According to PBEsol, Sr2Ca4GeO8 in I4/mmm has a bulk modulus of 106 GPa. According to PET-OMAD-S (machine-learned potential), PtPd in Pmmn has a bulk modulus of 237 GPa. According to PBEsol, NaInSiO4 in I-4 has a bulk modulus of 46 GPa. At the PBEsol level, K2NaSc3Se6 in Cm shows a bulk modulus of 44 GPa. According to PBEsol, ordered Mg0.5Zn1.5Pt in P6/mmm has a bulk modulus of 132 GPa. At the PET-OMat-S (machine-learned potential) level, V4Au3 in P6/mmm shows a bulk modulus of 146 GPa. At the PBEsol level, B3NP2 in Imm2 shows a bulk modulus of 207 GPa. At the PBEsol level, TiRh4Pt in F-43m shows a bulk modulus of 245 GPa.